{"formula": "InP (space group F-43m) doped with Sc to 1.2×10²¹ cm⁻³ (6.25% substitution of In)", "case": "periodic array of neutral dopants, at the undoped r2SCAN+rVV10 lattice, no spin-orbit coupling", "xc": "LAK on r2SCAN geometries", "remark": "not checked against measurements", "impurity potential seen by electrons 0.81 eV from EC at a crystal momentum transfer of 1.07 Å⁻¹ (rms matrix element × V_cell) [eV Å³]": 78}